At the ωB97M-V/SMD//B3LYP-D4 level, the first TS of the aqueous Ga(OH)2(H2O)-AsH2 + H3PO4 reaction (Ga-As bond breaking, cluster model of GaAs) (6 further explicit waters, etchant at 1 mol/L, a path on which the metal first binds the new group; at this point: Ga-O forms) shows a Wiberg bond order (WBO) of the gallium–arsenic bond to the leaving group of 1.02, an IAO charge on the central Ga atom of 1.02 e, an IAO-derived partial atomic charge on the As being displaced of -0.08 e and a Wiberg bond index of the forming Ga–O bond of 0.16.
At the ωB97M-V/SMD//B3LYP-D4 level, the third activated complex of the reaction in which H3PO4 splits the gallium–arsenic bond of GaCl2(H2O)-AsH2 (a cluster mimicking GaAs) in aqueous solution (3 further explicit waters, etchant at 1 mol/L, a path on which the metal first binds the new group; at this point: Ga-As breaks) shows a Wiberg bond order (WBO) of the gallium–arsenic bond to the leaving group of 0.28, an IAO charge on the central Ga atom of 0.97 e and an IAO-derived partial atomic charge on the As being displaced of 0.22 e.
According to ωB97M-V/SMD//B3LYP-D4, the second transition state in the aqueous cleavage of the Ga-As bond of Ga(OH)2(H2O)-AsH2 (a cluster model of GaAs) by acid hydrolysis with H3O⁺ (3 further explicit waters, etchant at 1 mol/L, hydrolysis; at this point: Ga-As breaks) has a Wiberg bond order (WBO) of the gallium–arsenic bond to the leaving group of 0.17, an IAO charge on the central Ga atom of 1.37 e and an IAO-derived partial atomic charge on the As being displaced of 0.17 e.
At the ωB97M-V/SMD//B3LYP-D4 level, the third transition state in the aqueous oxidation of the Ga-As bond of Ga(OH)2(H2O)-AsH2 (a cluster model of GaAs) by HO2⁻ (3 further explicit waters, etchant at 1 mol/L, multistep oxidation; at this point: Ga-As breaks and 2 H transfers) shows a Wiberg bond order (WBO) of the gallium–arsenic bond to the leaving group of 0.55, an IAO charge on the central Ga atom of 1.14 e and an IAO-derived partial atomic charge on the As being displaced of 0.77 e.